First-principles data

| Formula | Space group | System | Method | Remark | Result |
|---|---|---|---|---|---|
| amorphous HfO2 on amorphous In3GaZn2O8 | - | O atom (bonded to 1 Ga at 1.86 Å, 1 Zn at 1.99 Å and 2 In at 2.20 to 2.25 Å; 1.7 Å into the amorphous In3GaZn2O8 from the interface) in a stack | HSE06 ΔSCF | atoms' shifts narrowly missed their lab check; one small model of the interface | core-level O 1s binding-energy shift (relative to the mean line inside the amorphous In3GaZn2O8) 0.70 eV |
| the reaction TiI4* + H* → TiI3* + HI* on N/Ti-terminated TiN(100) | - | - | harmonic transition-state theory on RPBE//rev-vdW-DF2 | an adsorbed state has a lower form, perhaps behind a barrier; a lower path, on which other bonds change too, may exist; DFT didn't follow the whole path | log10 of the forward rate constant in s⁻¹ (200 °C, per site at unit coverages) 5.0; log10 of the forward rate constant in s⁻¹ (300 °C, per site at unit coverages) 6.2; log10 of the forward rate constant in s⁻¹ (400 °C, per site at unit coverages) 7.0 |
| wolfram (W) | #229 | freestanding 0.48-nm-thick (100)-oriented thin film, thickness of 3 atomic planes | PBEsol on rescaled r2SCAN geometries | functionals differ widely on its moments | density of states at the Fermi level 2.11 states/(eV atom) |
| amorphous SiO2 film surface with an areal OH density of 4.1/nm² | - | reaction O-H* + Mo(PhEt)2 → O-Mo(PhEt)(PhEt·H)* (Mo(PhEt)2 = bis(ethylbenzene)molybdenum) at a full inhibitor layer of butylphosphonic acid (bound by BuPO3H2 + OH* → PC4H10O3* + H2O; 3.4 per nm²), less one molecule per cell,, surface cell area 1.45 nm² | r2SCAN+rVV10 | a spectator ligand has slipped on or left its metal; an unconfirmed saddle; one patch of a glass that a learned potential made; the slab has a lower form | reacting H-C distance at the transition state 1.45 Å; reacting Mo-O distance at the transition state 2.53 Å; reacting O-H distance at the transition state 1.18 Å; reacting Mo-C distance at the transition state 2.89 Å |
| MoO2I2/Mo3Si(110) (Si-terminated) | - | - | rev-vdW-DF2 | - | shortest bond from adsorbate Mo to surface Si 2.39 Å; shortest bond from adsorbate Mo to surface Mo 2.69 Å; shortest bond from adsorbate I to surface Mo 2.99 Å; shortest bond from adsorbate I to surface Si 3.14 Å; shortest bond from adsorbate O to surface Si 1.70 Å; shortest bond from adsorbate O to surface Mo 2.20 Å |
| zirconium(III) nitride (ZrN) | #225 | H randomly substituted for N, concentration 24% on the nitrogen sublattice, 12.0 per 100 sites overall, frozen ions, orientationally averaged | r2SCAN + Kubo-Greenwood on PBEsol geometries | not checked against measurements | residual resistivity 154 μΩ cm; residual resistivity per defect concentration 13 μΩ cm per % of sites |
| gaseous TiCpCl | - | name: chloro(cyclopentadienyl)titanium | binary-encounter-Bethe (BEB) theory on Hartree-Fock orbitals with an ωB97M-V threshold | not checked against measurements; Hartree-Fock's electronic state may differ from DFT's | total electron-impact ionization cross section at 50 eV 16.4 Å²; total electron-impact ionization cross section at 70 eV 17.3 Å²; total electron-impact ionization cross section at 100 eV 16.8 Å²; total electron-impact ionization cross section at 200 eV 13.3 Å²; total electron-impact ionization cross section at 500 eV 7.84 Å²; total electron-impact ionization cross section at 1000 eV 4.76 Å² |
| a shorted capacitor of wurtzite GaN (0001) between Si-ended CoSi2(111) electrodes | - | 8 cation planes thick, fluorite-type CoSi2 strained to fit the film, abrupt single-domain model | r2SCAN+rVV10 | not checked against measurements | lower principal strain of the electrode to fit the film (positive if tensile) -2.1 %; higher principal strain of the electrode to fit the film (positive if tensile) -2.1 % |
| electron ionization of gaseous PH(NH2) with neutral loss of PH to leave NH2⁺ and 2 free electrons | - | - | ωB97M-V//ωB97X-D3(BJ) | not checked against measurements; a structure keeps a stray imaginary mode | thermochemical threshold energy at 0 K 14.50 eV |
| a-InGaZnO4 obtained at a quenching rate of 270 K ps⁻¹ | - | Zn atom (bonded to 4 O at 1.92 to 1.99 Å), defect-free, melt-quenched sample 7 | r²SCAN | such values missed their lab check; a learned potential made the glass | quadrupole coupling C_Q of ⁶⁷Zn 17.5 MHz; field-gradient asymmetry η 0.81 |
| gamma-zinc(II) chloride | - | - | RPBE//rev-vdW-DF2 | has imaginary modes; on a k-mesh that can miss the band edges | calculated band gap 3.99 eV |
| H3PO4-assisted hydrolysis of the Si–N bond in the SiCN cluster model Si(NH2)3-NHCH3 in aqueous solution | - | associative pathway, second alternative to the lowest one located, 3 additional explicit waters, etchant concentration 1 mol/L | PBE0-D3(BJ)/SMD//B3LYP-D4 | this method missed its lab check; ωB97M-V's Si-N barriers are far below those from measured etch rates | Gibbs energy barrier at 25 °C (largest rise from the reactants or any minimum reached first) 48.4 kJ/mol |
| insertion reaction ScBr3 + SiCl2 → Sc(SiBrCl2)Br2 in the gas phase | - | - | CCSD(T)//ωB97X-D3(BJ) | the same calculation in ωB97M-V missed its lab check on transition metals' reaction enthalpies; the bond is only partly broken in the product | reaction enthalpy at 298 K -91.8 kJ/mol |
| isolated Mo adatom on Mo(110) with 0.25 ML of Al substituted into the surface layer | - | - | RPBE | not checked against measurements; the added element's arrangement is assumed | hopping diffusion barrier in the easiest direction 1.254 eV |
| gaseous Cu(hfac) | - | name: (hexafluoroacetylacetonato)copper | ωB97X-D3(BJ) | - | Hirshfeld charge on the Cu atom 0.47 e; Hirshfeld charge on the hexafluoroacetylacetonato ligand -0.47 e |
| amorphous oxide of In and Zn in the atomic ratio 1:3 | - | O atom (bonded to 2 In and 2 Zn; 3.09 Å from the defect) at an O vacancy holding one H (charge -1; as H on metal; the missing O was bonded to 1 In and 3 Zn; nearest metals In at 1.4 Å, Zn at 1.8 Å, Zn at 2.1 Å, Zn at 2.7 Å and Zn at 3.3 Å) | r²SCAN | not checked against measurements; a learned potential made the glass; it may ionize in a larger cell; metals trap two of the electrons, and in HSE06 such forms are almost never as stable as charge +1; without the cell's charged background, about 0.2 eV higher per unit of positive charge; with the core hole its sign may differ | initial-state O 1s binding-energy shift (relative to its element's mean in the defect-free film) 0.33 eV; initial-state O 1s binding-energy shift (relative to the same atom without the defect) 0.01 eV |
| single gas-phase pair of neutral Mn and Xe atoms | - | lowest-lying state found, taken as positive with the positive pole at Xe | scalar-relativistic r2SCAN | - | dipole moment (1.3 Å apart) -0.83 D; dipole moment (1.4 Å apart) -1.04 D; dipole moment (1.5 Å apart) -1.01 D; dipole moment (1.6 Å apart) -0.85 D; dipole moment (1.8 Å apart) 3.86 D; dipole moment (2 Å apart) 3.89 D |
| reaction Ir(cod)* + O* → Ir* + cyclo[CH(O)CH2CH2CHCHCH2CH2CH]* on Ir(111) | - | cod: 1,5-cyclooctadiene | optB88-vdW//rev-vdW-DF2 | the same calculation in rev-vdW-DF2 missed its lab check; only an estimate, as no saddle converged | activation barrier from the separately adsorbed reactants 3.06 eV |
| bond scission of adsorbed CH3C(O)CHC(CH2)O that gives CH2C(O)CHC(CH2)O* and H* on ruthenium (10-11) | - | - | rev-vdW-DF2 | not checked against measurements | reaction energy (each species adsorbed separately) -0.51 eV |
| gas-phase dissociative ionization e⁻ + i-C3F7I → CF3CICF3 + F⁺ + 2 e⁻ | - | parent molecule: heptafluoro-2-iodopropane | ωB97M-V//ωB97X-D3(BJ) | - | thermochemical threshold energy at 0 K 21.88 eV |
| a 5-layer stack of MoSe2 in AbA BcB AbA BcB AbA stacking | - | sites lettered from the bottom, anions in capitals | rev-vdW-DF2 | not checked against measurements | mean electrostatic potential at layer 2's atoms minus layer 1's (from the bottom) -40.8 mV; mean electrostatic potential at layer 3's atoms minus layer 2's (from the bottom) 50.1 mV; mean electrostatic potential at layer 4's atoms minus layer 3's (from the bottom) -50.1 mV; mean electrostatic potential at layer 5's atoms minus layer 4's (from the bottom) 40.8 mV |
| ruthenium monoaluminide (RuAl) | #221 | vacancy-mediated migration of Ag, substituting for Ru, as a complex with a vacant Ru site | PBEsol on r2SCAN geometries | not checked against measurements | solute-vacancy binding energy (positive if they attract) 0.19 eV |
| single gas-phase pair of neutral S and Cs atoms | - | lowest potential curve found, separated-atom asymptote set to zero | scalar-relativistic Hartree-Fock | not checked against measurements | interaction energy (0.25 Å apart) 9134.7 eV; interaction energy (0.3 Å apart) 6081.2 eV; interaction energy (0.35 Å apart) 4108.7 eV; interaction energy (0.4 Å apart) 2885.8 eV; interaction energy (0.45 Å apart) 2103.3 eV; interaction energy (0.5 Å apart) 1583.1 eV |
| gas-phase dissociative electron attachment e⁻ + BEtCl2 → BEtCl + Cl⁻ | - | - | PBE0-D3(BJ)//ωB97X-D3(BJ) | not checked against measurements | thermochemical threshold energy at 0 K 1.63 eV |
| reaction ZrCl2* + H* → ZrCl* + HCl* on Si-terminated ZrSi2(021) (axes c < a < b) | - | - | r2SCAN+rVV10//rev-vdW-DF2 | the same calculation in rev-vdW-DF2 missed its lab check; the top lies below the separated reactants or products | activation barrier from the separately adsorbed reactants 2.19 eV |
| oxygen-vacancy–nitrogen complex near the interface of an amorphous Al2O3 film on amorphous In3GaZn2O8 | - | 5.2 Å deep in a-Al2O3, measured from interface 1 | r²SCAN | one site in one model; a nearby site is lower; a lower state of another sort isn't counted; a lower structure may be missing; not checked against measurements | passivation reaction energy (negative if exothermic) exchanging atoms with N2 molecules (Fermi level at mid-gap of amorphous In3GaZn2O8) 2.32 eV; passivation reaction energy (negative if exothermic) from NH3, releasing 3/2 H2 (Fermi level at mid-gap of amorphous In3GaZn2O8) 3.31 eV |
| Si(100)-(2×1):H,OH with one of each on every dimer and all OH along the same edge of the row | - | C atom (in C6H16HfN2; bonded to 3 H and N; one of 2 alike) of the adsorbed product of the step O-H* + O-Hf(NEtMe)3* → (O)2Hf(NEtMe)2* + HNEtMe (earlier: Hf(NEtMe)4 binds at O-H and loses NEtMe as HNEtMe), adsorption density 0.85 nm⁻² | r2SCAN ΔSCF on r2SCAN+rVV10 geometries | not checked against measurements; the product may have lower forms | core-level C 1s binding-energy shift (relative to C bonded to 3 H and N in gaseous Hf(NEtMe)4) -0.42 eV; initial-state part of the C 1s shift (relative to C bonded to 3 H and N in gaseous Hf(NEtMe)4) 0.33 eV; final-state (screening) part of the C 1s shift (relative to C bonded to 3 H and N in gaseous Hf(NEtMe)4) -0.75 eV |
| rock salt Ga0.75Sc0.25N with Gd on 2.08% of the cation sites | - | stress-free, one quasi-random Ga35Sc12GdN48 cell | r2SCAN+rVV10 | this method missed its lab check | energy relative to the wurtzite phase 464.0 meV per formula unit |
| NH3-promoted Si–N hydrolysis of the silicon nitride model cluster Si(NH2)2(OH)-NHSiH3 in water | - | 3 additional explicit H₂O, etchant at 1 mol L⁻¹, associative reaction path | r2SCAN-D4/SMD//B3LYP-D4 | this method missed its lab check; the change with temperature is unreliable; ωB97M-V's Si-N barriers are far below those from measured etch rates | log10 of the Eyring rate per bond in s⁻¹ (80 °C, 1 mol/L of etchant) 4.4 |
| aq. reaction producing SiH3Cl + GeH2Cl(SiH3) from Cl2 + GeH2(SiH3)2 | - | pure water as a continuum only, non-dissociated solutes at 1 mol/L | LC-ωPBE-D3(BJ)/SMD//B3LYP-D4 | checked against only a few measurements | Gibbs energy of reaction at 25 °C -326.5 kJ/mol |
| Cu2O(100) with 5.6 bridging OH per nm² (a model of copper's native oxide) | - | reaction O-[C3H9Si]* + Ru(EtCp)2 → O-Ru(EtCp)* + [C3H9Si]EtCp (Ru(EtCp)2 = bis(ethylcyclopentadienyl)ruthenium) at a full inhibitor layer of (dimethylamino)trimethylsilane (bound by SiMe3(NMe2) + H* → SiC3H9* + C2H7N; 2.8 per nm²), 1.43 nm² cell, gas at 10 Pa | transition-state theory on HSE06-D3(BJ)//r2SCAN+rVV10 | not checked against measurements; from a constrained structure, not a true saddle; the final products' energy is unknown; with estimated vibrations | log10 of the net rate per site in s⁻¹, ignoring competing reactions (150 °C) -65.4; log10 of the net rate per site in s⁻¹, ignoring competing reactions (250 °C) -53.0; log10 of the net rate per site in s⁻¹, ignoring competing reactions (350 °C) -44.5 |
| O_i point defect near the interface of a-Al2O3 on a-InGaZn4O7 | - | 1.4 Å deep in a-Al2O3 from interface 2, coordination 2 Al + 1 In (q = +1), 2 Al + 1 In (q = -2) | HSE | one site in one model; the defect moves or rebonds away from this site; its depth differs with its charge | net spin moment (charge state -2) 0.00 μB; length of the O atom's shortest bond, to Al (charge state -2) 1.779 Å; intrinsic atomic orbital (IAO) charge of the O atom (charge state -2) -0.89 e |